At the HISS level, Zn-on-Hf substitutional defect near the amorphous HfO2/amorphous InGa3Zn2O8 heterointerface (site in the amorphous HfO2 film, 5.6 Å off interface 2, CN = 7 (O)) (remark: one site in one model; a metastable level in HSE06; includes a wider rearrangement of the stack; involves a charge at which the stack's own anions bond to each other; not converged with the cell's size; the same calculation in HSE06 missed its lab check) shows a 0/-1 trap level above the valence band edge of amorphous InGa3Zn2O8 of 2.20 eV.
At the r²SCAN level, oxygen-vacancy–sulfur complex near the interface of an amorphous Al2O3 film on amorphous InGa3Zn2O8 (distance from interface 1 into the amorphous Al2O3: 0.7 Å) (remark: one site in one model; the passivant doesn't stay bonded at the defect; the defect moves or rebonds away from this site; includes a wider rearrangement of the stack; an unsure charge correction; its depth differs with its charge; the same calculation in HSE06 missed its lab check) shows a +6/+2 trap level above the valence band edge of amorphous InGa3Zn2O8 of 0.76 eV.